DFT results

* RuPt (P4/mmm, #123), +3.6% shear strain between [100] and [001]: SCAN near-Fermi-level density of states (DOS, window half-width ≈ 0.2 eV) 1.208 states/eV per atom, mean Fermi velocity ⟨vF⟩ 5.272 10⁵ m/s, E_strain 13.04 meV per atom, shearing stress 8.209 GPa
* Ni3CuSi2 (P6/mmm, #191): DFT-PBEsol V/N 12.6 Å3/atom